According to PBEsol, Si: the Si(001) surface with 2 F and 1 Si added, structure 9c8159 has an energy from the start of 0.26 eV.